* beta-trisilicon tetranitride (P63/m, No. 176), Vac_{N}–B_{Si} complex, charge +1, spin 1/2, on the N site with 3 Si at a mean 1.73 Å, about Cs symmetry, nucleus: B with 3 N at 1.47 to 1.50 Å, part of the defect, 3.67 Å from the atom with the most spin: DD-PBE0 on HSE06 geometries (remark: this charge is never the stable one) ¹¹B Fermi contact term A_iso -0.02 MHz, ¹¹B anisotropic hyperfine constant b (A∥ = a + 2b) 0.60 MHz, CQ(¹¹B) 3.41 MHz, spin-up minus spin-down electron count in the atom's Voronoi cell 0.016 electrons
* gaseous InBr3(py), name: tribromo(pyridine)indium: ωB97M-V//ωB97X-D3(BJ) E(cation//cation) − E(cation//neutral) -0.91 eV, negative-ion energy change on relaxing from the neutral's geometry -0.43 eV
* adsorbed SiFCH3 on the Si-terminated (011) surface of MnP-type RhSi (axis convention b < a < c): RPBE//rev-vdW-DF2 (remark: the same calculation in rev-vdW-DF2 missed its lab check) ΔE_form (ref. CH4(g), SiH4(g), HF(g), H2(g)) -1.29 eV
* Cr(CO)6 adsorbed on bare NiAl(110), coverage 1.08 per nm², intact: vdW-DF2 (remark: the same calculation in r2SCAN+rVV10 missed its lab check; at best metastable, as a reacted form is lower in r2SCAN+rVV10) Ead (negative values indicate attraction to the surface) 1.01 eV
* c-boron monoarsenide, Cu_{i} defect, in the q = +1 charge state: DFT (r2SCAN) Cu–B interatomic distance (4 closest B neighbours) 2.14 Å, harmonic copper–boron stretch constant for the 4 closest boron atoms 3.9 eV/Å², Cu–As interatomic distance (6 closest As neighbours) 2.49 Å, harmonic copper–arsenic stretch constant for the 6 closest arsenic atoms 3.6 eV/Å²
* gas-phase dissociative ionization e⁻ + SiH(OMe)3 → SiH(OMe)2 + OCH3⁺ (rearranged) + 2 e⁻: B2GP-PLYP-D3(BJ)//ωB97X-D3(BJ) (remark: not checked against measurements) reaction threshold energy from thermochemistry at 0 K 12.36 eV
* metal–ferroelectric–metal stack (P4mm PbTiO3 (001) film, IrAl (001) electrodes with Ir termination, short-circuited), single-domain PbO-terminated slab, 17 cation layers thick, CsCl-type IrAl constrained to the slab's in-plane lattice, abrupt contacts, polarization directed away from the contact where layer numbering starts: r2SCAN+rVV10 (remark: not checked against measurements; the electrode is strained by up to 8.3%) mean Bader charge per cation in cation plane 7 1.43 e, mean Bader charge per cation in cation plane 8 2.29 e, mean Bader charge per cation in cation plane 9 1.43 e, mean Bader charge per cation in cation plane 10 2.29 e, mean Bader charge per cation in cation plane 11 1.43 e, mean Bader charge per cation in cation plane 12 2.29 e
* rs-Al0.67Sc0.33N doped with 2.08 cation% Ca and 2.08 anion% O, relaxed lattice parameters and positions (zero stress), one Al31Sc16CaN47O SQS, no configurational averaging: HSE06 on r2SCAN+rVV10 geometries (remark: not checked against measurements) VBM position with the wurtzite VBM as zero, anion-aligned 1.05 eV, ΔEc relative to wurtzite (anion-aligned) -1.01 eV
* amorphous 4:2:3 indium-gallium-zinc oxide, Zn atom (bonded to 4 O at 1.92 to 2.06 Å), quenched, defect-free, sample ID 5: LAK on r2SCAN geometries (remark: such values missed their lab check; a learned potential made the glass) C_Q (e²qQ/h) of ⁶⁷Zn 21.2 MHz
* trisilylamine adsorbed on bare amorphous InGaZnO4, adsorbed without dissociation, 0.86/nm²: r2SCAN+rVV10 (remark: one small patch, and a learned potential made the glass; at best metastable, as a reacted form is lower in r2SCAN+rVV10) closest bonding distance of adsorbate N to surface Zn 2.05 Å, closest bonding distance of adsorbate Si to surface O 1.79 Å, largest Δr(Si–N) upon adsorption 0.255 Å, largest Δr(Si–H) upon adsorption 0.096 Å
* diamond cubic elemental silicon, C_{i}–Au_{Si} complex, charge -2, spin 1/2, about Cs symmetry, nucleus: Au with 5 Si at 2.42 to 2.52 Å, part of the defect, 3.48 Å from the atom with the most spin: PBEsol on HSE06 geometries (remark: another electronic state than HSE06's) spin-up minus spin-down electron count in the atom's Voronoi cell 0.108 electrons
* orthorhombic HfZrO4 (hafnium zirconate) (Cmmm, No. 65), Ga_{Hf} defect: DFT (r2SCAN) unpaired-spin count for q = +2 1, unpaired-spin count for q = +1 0.0, unpaired-spin count for q = 0 1, unpaired-spin count for q = -1 0.0, unpaired-spin count for q = -2 1, unpaired-spin count for q = -3 0.0
* Sc-for-Mo substitution in a freestanding 2H-phase MoS2 monolayer: r2SCAN+rVV10 (remark: such values missed their lab check) (2-/-) double acceptor level above the valence band 1.86 eV, (2-/-) double acceptor level below the conduction band -0.09 eV, Fermi-level position of the -1/-2 charge-state transition, with the vacuum level as zero -4.30 eV
* intermediate of the gas-phase reaction Zr(N(CH3)2)4 + cyclo[OSiH2OSiH2] → Zr(OSiH2OSiH2N(CH3)2)(N(CH3)2)3, singlet, with both the old and the new bonds; second reactant: a molecular model of a siloxane ring of two Si; surface modeled: silica: PBE0-D3(BJ)//ωB97X-D3(BJ) (remark: not checked against measurements) 298 K enthalpy referenced to the isolated reactants -129.3 kJ mol⁻¹
* gas-phase reaction InCl2Br → InClBr + Cl: a collision-limit estimate on ωB97M(2)//PBE0-D3(BJ) (remark: not checked against measurements) maximum possible log10 k∞ at 200 °C, k∞ in s⁻¹ -22.5, maximum possible log10 k∞ at 300 °C, k∞ in s⁻¹ -15.5, maximum possible log10 k∞ at 400 °C, k∞ in s⁻¹ -10.7
* gaseous SiF2I2, name: difluorodiiodosilane: r2SCAN-D4//ωB97X-D3(BJ) adiabatic ionisation potential (AIP) 9.63 eV